DFT results

Within r2SCAN, MgZnO2 (Pmc21) with W on 6.25% of the Zn sites (1.3×10²¹ cm⁻³) (ordered alloy, periodic array of neutral dopants, at the undoped r2SCAN lattice, site symmetry 1) (remark: not checked against measurements; another form is close in energy, and other methods may prefer it) is found to have a mean W nearest-neighbour bond length of 2.024 angstrom, a smallest interatomic separation between W and its nearest neighbors (NN) of 1.815 angstrom, a length of the longest bond between tungsten and its nearest neighbours of 2.180 angstrom, an off-centre displacement of tungsten of 0.44 angstrom, a total moment μ_tot per dopant of 2 μB and a ⟨d_NN⟩ of the replaced atom in the pure host of 1.982 angstrom.

The band of the Si-H stretch of SiH bonded to three Si (mixed with the As-H stretch of AsH2 bonded to Si; 3 modes per cell) at the reacting site after the step AsH3(g) → AsH2* + H* (at two bonded surface atoms (bare Si and bare Si)) on Si(110) covered with hydrogen except at the reacting site (in-plane cell area of 1.3 nm²) was studied in rev-vdW-DF2 (remark: the product may have lower forms), where its intensity-weighted ⟨ν̃_harm⟩ equals 2082 1/cm.

the reaction CoCp2(g) + 10 HCOOH(g) → Co(s) + 20 CO(g) + 15 H2(g) was studied in rev-vdW-DF2 (remark: this method missed its lab check, putting depositions too far uphill), where its ΔE_rxn (electronic) equals 22.99 eV, its reaction free energy at 200 °C with each gas at 1 bar equals 3.14 eV, its reaction free energy at 300 °C with each gas at 1 bar equals -0.18 eV and its reaction free energy at 400 °C with each gas at 1 bar equals -3.51 eV.

P_Co at the Si-terminated CoSi2(111)/Ti(0001) coincidence interface (interfacial solute density of one atom per 0.86 nm², 7:12 surface cells in coincidence at 10.9°, titanium layer strained by -2.2% and -2.2%) was studied in PBEsol (remark: the same calculation in r2SCAN missed its lab check; an idealized interface, with no sites tried inside the Ti; the partner has distorted; the fracture surfaces are metastable; may depend strongly on the coverage; the interface was relaxed in a higher electronic state; the conductor would break within itself first), where its change in ideal work of separation per segregant atom, Rice-Wang thermodynamic model, segregant on the Ti fracture surface (negative if embrittling) equals -1.91 eV.

Within r2SCAN, substitutional N on an O site with added H near the amorphous HfO2/amorphous In3GaZn2O8 interface (0.5 Å from interface 1 on the amorphous In3GaZn2O8 side) (remark: one site in one model; shallow levels aren't counted; the passivant doesn't stay bonded at the defect; includes a wider rearrangement of the stack; a more oxidized form may be more stable) is found to have a preferred charge state for a Fermi level at the valence band top of amorphous In3GaZn2O8 of 6 e and an equilibrium defect charge in the n-type limit, E_F = E_C of amorphous In3GaZn2O8 of 0.00 e.

an As dangling bond (backed by one As, one Ga and one In) with added O near the interface of Al2O3 on As-terminated In0.5Ga0.5As(001) (0.9 Å into the In0.5Ga0.5As from interface 1, the upper As-terminated (001) face of In0.5Ga0.5As against Al2O3) was studied in r2SCAN (remark: one site in one model; the site was built around H, so may be tight; a lower structure may be missing; the passivant also bonds to other atoms; not checked against measurements), where its passivation energy referenced to molecular O2 (negative = exothermic, E_F at mid-gap of In0.5Ga0.5As) equals -2.92 eV and its passivation reaction energy (negative if exothermic) from H2O, releasing H2 (Fermi level at mid-gap of In0.5Ga0.5As) equals -0.44 eV.

Within HSE06, Al on Mg's site next to N on O's site in MgO [Fm-3m] (charge +1, spin 1/2, about C2v symmetry, nucleus: O with 1 Al at 1.99 Å and 5 Mg at 2.10 to 2.24 Å, 2.81 Å from the atom with the most spin, mean of 4 alike) is found to have an isotropic ¹⁷O hyperfine constant A_iso of -1.85 MHz, an anisotropic ¹⁷O hyperfine coupling constant b (A∥ = a + 2b) of -2.57 MHz, a ¹⁷O quadrupole coupling constant of -1.61 MHz, a nuclear quadrupole coupling asymmetry η of 0.06, a Voronoi atomic spin population ρ of 0.012 electrons and a p-orbital spin population in the atom's PAW sphere of 0.011 electrons.

Within HSE06 on r2SCAN geometries, a Zn atom (bonded to 4 O; 3.94 Å from the defect) at two interstitial H from a split H2 (charge 0; as one H on metal and a hydroxyl; the metals nearest to either H are Zn at 1.6 Å, Zn at 1.7 Å, Zn at 2.5 Å, Zn at 2.5 Å and In at 2.7 Å) in In-Zn-O in the amorphous phase (In:Zn at. ratio 1:3) (remark: such values missed their lab check; a learned potential made the glass; includes a lasting rearrangement of the glass) is found to have a ⁶⁷Zn quadrupolar coupling constant C_Q of -19.8 MHz.

Within PBE0-D3(BJ) on r2SCAN+rVV10 geometries, the reaction Si-O + H2 → Si-H + H-O of one molecule with one Si-O bond in ZrSiO4 glass (single typical site, bond length 1.67 Å, target Si coordination: 4 O, leaving O coordination: 1 Si and 2 Zr, angles to the bond at O: 126°, 129°) (remark: not checked against measurements; a learned potential made the glass; the search is unsure in glasses with a metal) is found to have an energy of the pre-reaction complex relative to the gas-phase molecule and the bare glass of 0.06 eV.

Within LAK on r2SCAN geometries, an O atom (bonded to 3 Ga; 3.34 Å from the defect) at an O vacancy with one H 2.9 Å away (charge -1; as H on metal; the missing O was bonded to 4 Ga; the metals nearest to the vacant site are Ga at 1.4 Å, Ga at 1.5 Å, Ga at 2.4 Å, Ga at 3.5 Å and Ga at 3.8 Å) in In-Ga-O in the amorphous phase (In:Ga at. ratio 1:5) (remark: such values missed their lab check; a learned potential made the glass; metals trap two of the electrons, and in HSE06 such forms are almost never as stable as charge +1) is found to have a ¹⁷O quadrupole coupling constant (C_Q) of 6.36 MHz.

Within r2SCAN+rVV10, a gain peak (mostly the antisymmetric deformation of CH3 bonded to N) in the infrared difference spectrum (after less before, reacting groups only, field normal to the surface, 20 cm-1 line width) of the step O-H* + Hf(NMe2)4 → O-Hf(NMe2)3* + HNMe2 on AlN(10-10) passivated with one OH group on every outermost Al and one H atom on every outermost N (in-plane cell area of 0.9 nm²) (remark: not checked against measurements; noisy force constants; the product may have lower forms) is found to have an increase in I_IR per cell, reported as one line of the same peak amplitude of 5.8 km/mol.

Sn interstitial in amorphous SiBCN with an H content of 8% (net charge +2, mean of per-cell minimum-energy sites) was studied in r2SCAN (remark: the glass is a bond-switching model; the guest binds to a flaw of the glass in some cells), where its Bader charge of Sn equals 1.24 e and its total magnetic moment equals 0.0 μB.

Within r2SCAN, grain boundary diffusion of Re in bcc Mo along the Σ3(111)[1-10] symmetric tilt boundary (remark: this method missed its lab check) is found to have an energy penalty for substitutional occupancy by Re relative to its most stable state there of 0.00 eV, a relative energy of the substitutional Re–vacancy pair on Mo sites, referenced to the most stable Re state there of 0.93 eV and an excess energy of interstitial or interstitialcy Re over the most favorable Re state there of 1.06 eV.

bilayer CaI2 (parallel stacking) sliding AbC AbC to AbC BcA (stacking listed bottom to top, anions in uppercase) was studied in rev-vdW-DF2 (remark: not checked against measurements; sensitive to the choice of valence shells), where its interlayer binding energy in AbC AbC stacking equals 11.07 meV/Å^2, its energy barrier for sliding out of AbC AbC stacking equals 19.47 meV per unit cell, its interlayer sliding barrier per area (AbC AbC start) equals 1.130 meV/Å^2, its interlayer slip barrier from AbC BcA stacking equals 14.03 meV per unit cell and its peak shear stress τ_max, sliding from the AbC AbC stacking equals 215 MPa.

Within PBEsol (partly with r2SCAN force constants) + T-matrix and Boltzmann transport, Cr on In's site in zinc-blende InP [F-43m] (neutral, 3 unpaired electrons, 1e20 defects/cm³) (remark: the same calculation in r2SCAN missed its lab check; leaves out scattering by the defect's spin or reorientation; rough, as its electronic state depends on the k-points; sensitive to a small gap between the defect's levels) is found to have a lattice thermal conductivity at 300 K with a boundary scattering length of 20 nm of 3.11 W m⁻¹ K⁻¹, a lattice thermal conductivity at 300 K with a boundary scattering length of 100 nm of 5.49 W m⁻¹ K⁻¹ and a lattice thermal conductivity at 300 K with a boundary scattering length of 1000 nm of 7.71 W m⁻¹ K⁻¹.

Nb diffusion via vacancies in tetragonal WSi2 [I4/mmm] (on the W sublattice, in a pair with one W vacancy) was studied in RPBE on r2SCAN geometries (remark: the same calculation in r2SCAN missed its lab check; may not be converged with the cell's size; a structure wasn't relaxed in its final electronic state; an upper bound), where its activation energy for diffusion with a frozen-in vacancy concentration equals 6.50 eV.

Within HSE06 on r2SCAN geometries, an O atom (bonded to 1 In, 1 Ga and 2 Zn; 3.17 Å from the defect) at an O vacancy with one H 4.2 Å away (charge -1; as H on metal; the missing O was bonded to 2 In and 1 Zn; the metals nearest to the vacant site are In at 1.6 Å, In at 1.8 Å, Zn at 2.2 Å, Zn at 2.6 Å and In at 3.4 Å) in low-density a-InGaZnO4 model with ρ = 5.24 g·cm⁻³ (remark: such values missed their lab check; a learned potential made the glass; metals trap two of the electrons, and in HSE06 such forms are almost never as stable as charge +1) is found to have a ¹⁷O quadrupole coupling constant (C_Q) of 3.26 MHz.

the reactant complex of the gas-phase abstraction Rh(Me-amd)(CO)2 + O → Rh(CH3NC(CH3)NCH2)(CO)2 + OH (triplet; Me-amd: N,N'-dimethylacetamidinate) was studied in ωB97X-D3(BJ), where its entropy relative to the separated reactants at 298 K and 1 bar equals -127.7 J/(mol K), its additional inter-reactant Rh–O bond distance equals 2.10 angstrom, its bond order (Mayer) of the additional Rh···O bonding interaction between the reactants equals 0.81, its total Hirshfeld charge of the reactant 1 fragment equals 0.34 e and its spin density summed over the first reactant's atoms equals 0.75.

the gas-phase ligand exchange WO(CH3)3Cl + Al(CH3)3 → WO(CH3)4 + Al(CH3)2Cl was studied in PBE0-D3(BJ)//ωB97X-D3(BJ) (remark: not checked against measurements), where its ΔH_rxn at 298 K equals -2.9 kJ/mol.

the gas-phase oxidative addition Ru(cod)(CO)2 + SiH2Cl2 → Ru(SiH2Cl)(cod)Cl(CO)2 (cod: 1,5-cyclooctadiene) was studied in ωB97M-V//ωB97X-D3(BJ) (remark: this method missed its lab check on activation energies), where its enthalpy barrier at 298 K with respect to the free reactants on the singlet potential energy surface equals -21.9 kJ/mol.

Within r2SCAN, Bi diffusion via vacancies in cubic HfN [Fm-3m] (on the N sublattice, in a pair with one N vacancy) is found to have a Q_Bader(Bi), lowest-energy state of -1.32 e, a m_Bi, lowest-energy state of 0 μB, a defect-induced volume change upon relaxation, lowest-energy state of 25.4 Å³, a shortest Bi–Hf interatomic distance in the most stable configuration of 2.58 angstrom and a shortest Bi–N interatomic distance in the most stable configuration of 3.15 angstrom.

An O atom (of a hydroxyl; neighbours Zn at 2.01 Å (which has 4 O), Zn at 2.02 Å (4 O), Zn at 2.04 Å (4 O); H at 0.979 Å; 0.98 Å from the defect) at interstitial H (charge +1; as a hydroxyl; nearest metals Zn at 2.5 Å, Zn at 2.5 Å, In at 2.7 Å, Zn at 2.7 Å and In at 3.0 Å) in amorphous In-Ga-Zn-O (In:Ga:Zn = 2:1:3) (broadened by 1 eV, energy scale aligned to the experimental peak of ZnO) was studied in r2SCAN with a full core hole (remark: not checked against measurements; a learned potential made the glass), where its O K-edge XAS peak cross-section (1st of 2 peaks) equals 1.51 Mb and its cross section at the 2nd of 2 maxima in the O K-edge NEXAFS equals 1.55 Mb.

Within HSE06 on r2SCAN+rVV10 geometries, ZnO with 2.08% of anion sites occupied by S, in the layered hexagonal form held flat (unstrained Zn48O47S supercell) (remark: not checked against measurements) is found to have an energy referenced to the wurtzite polymorph of 138.7 meV per formula unit.

Within PBEsol, polar orthorhombic (Pca21) Hf0.75Zr0.25O2 with Mg on 3.12% of the cation sites and compensating vacancies on 1.56% of the O sites (stress-free, one quasi-random Hf23Zr8MgO63 cell) (remark: not checked against measurements) is found to have a calculated bandgap (counting any defect levels) of 3.6 eV.

The etch step (*O)SiF3 + HF(g) + NH3(g) → *OH + NH3(g) + SiF4(g) (HF breaking the last Si-O back bond, with NH3 as the proton's relay) on hydroxylated (101) face of α-cristobalite (SiO2) bearing 4.9 Q³ silanols per nm² (simulation cell of 1.63 nm²) was studied in HSE06-D3(BJ)//r2SCAN+rVV10 with a ωB97M-V cluster correction (remark: not checked against measurements; a proton is already shared or passed in the adsorbed state), where its simultaneous adsorption energy of both reactant molecules (below zero when bound) equals -1.74 eV.

Within ωB97M-V/SMD//B3LYP-D4, the aqueous cleavage of the Sc-O bond of ScF2(H2O)-OSc(OH)2(H2O) (a cluster model of Sc2O3) by HF (3 further explicit waters, etchant at 1 mol/L, a path on which the metal first binds the new group) (remark: this method missed its lab check; the metal has fewer neighbors than in many solids, so may react far more easily than its film; the metal may hold too few waters; ωB97M-V's barriers on metals are below measured ones; forms with a further bridge, which can be much lower, were left out) is found to have a log10 of the reaction rate per bond in 1/s from the Eyring equation at 25 °C with 1 M etchant of 4.3.

Sn on Si's site near the interface of SiO2 on Si0.75Ge0.25(001) strained to Si (z = 1.1 Å into a-SiO2 (z = 0 at interface 1), bonding neighbors: 4 O) was studied in HSE06 (remark: one site in one model; one charge is only metastable; this method missed its lab check; includes rebonding), where its ΔQ = (Σ m_i ΔR_i²)^½ between charge states 0 and -2 equals 15.9 amu^½ Å.

Si on La's site next to Sr on La's site in hexagonal La2O3 [P-3m1] (charge -2, C1 symmetry, atom: the defect's Si, with 3 O as neighbours) was studied in r2SCAN (remark: the structure may be metastable in r2SCAN), where its on-site force constant along the stiffest axis (all other atoms fixed) equals 24.9 eV/Å², its on-site force constant along the intermediate principal axis (all other atoms fixed) equals 22.6 eV/Å² and its on-site IFC (softest axis, other atoms fixed) equals 12.9 eV/Å².

Within rev-vdW-DF2//r2SCAN+rVV10, the etch reaction ZnCl2(s) + 2 HI(g) → ZnI2(g) + 2 HCl(g) of bulk crystalline ZnCl2 [Pna21] (remark: only r2SCAN+rVV10 has a lab check's verdict) is found to have an overall reaction energy, normalized per atom removed of 0.81 eV.

An O atom (bonded to 3 In and 1 Zn; 2.74 Å from the defect) at interstitial H (charge -1; as a hydroxyl; nearest metals Zn at 2.6 Å, In at 2.6 Å, In at 2.7 Å, In at 2.8 Å and In at 2.8 Å) in In-Zn-O in the amorphous phase (In:Zn at. ratio 5:1) was studied in r2SCAN (remark: not checked against measurements; a learned potential made the glass; it may ionize in a larger cell; metals trap two of the electrons, and in HSE06 such forms are almost never as stable as charge +1; includes a lasting rearrangement of the glass; without the cell's charged background, about 0.2 eV higher per unit of positive charge; with the core hole its sign may differ), where its O 1s XPS binding energy shift (initial-state approximation) referenced to the mean of all O sites in the defect-free film equals 0.48 eV and its initial-state contribution to the O 1s binding energy shift, referenced to the same atom with no defect present equals -0.10 eV.

The band of the O-H stretch of hydrogen-bonded OH bonded to two Al (2 modes per cell) at the reacting site before the step O-H* + RuCp2 → O-Ru(C5H5)* + CpH on hydroxylated α-Al2O3(0001), with 15.3 bridging OH per nm² (1.4 nm² cell) was studied in PBEsol, where its mean bond length ⟨r⟩ of the stretching bonds equals 0.989 angstrom.

Within r2SCAN+rVV10, vacancy-compensated Na-doped Pca2₁ ZrO2, Na on 6.25% of cation sites and vacancies on 4.69% of O sites (stress-free, Zr30Na2O61 SQS supercell, one configuration) is found to have an effective CN of Na of 5.3, a mean bond length around Na of 2.349 angstrom, an effective CN of Zr of 6.5, a mean bond length around Zr of 2.134 angstrom, an effective CN of O of 3.3 and a mean bond length around O of 2.138 angstrom.